| formula | symmetry | case | theory | remark | result |
|---|---|---|---|---|---|
| Pd2As | Cmc21 | (100) surface, ending in Pd2As over Pd2As | r²SCAN | - | work function 4.76 eV |
| diamond-cubic Ge | Fd-3m | B on Ge's site next to Ga on Ge's site | HSE06 | shallow levels aren't counted | charge state with the lowest formation energy at every E_F in the gap -2 e |
| rhombohedral B6 Hf1 O18 Sr7 | R-3, rhombohedral | substitutional Nb impurity at the Hf site (NbHf) | r2SCAN with HSE06 band edges | - | number of unpaired electrons per defect of charge +1 0.00; number of unpaired electrons per defect of charge 0 1; number of unpaired electrons per defect of charge -1 2; number of unpaired electrons per defect of charge -2 3 |
| orthorhombic Li2 Mg2 O12 S3 | Pbcn, orthorhombic | substitutional N impurity at the O site (NO), Wyckoff 8d, x = 0.18, y = 0.17, z = 0.74, optimal growth conditions for forming this defect | r2SCAN with HSE06 band edges | - | formation energy in the +1 charge state with the Fermi level at the valence band maximum 2.56 eV; formation energy in the 0 charge state with the Fermi level at the valence band maximum 3.53 eV; formation energy in the -1 charge state with the Fermi level at the valence band maximum 6.58 eV |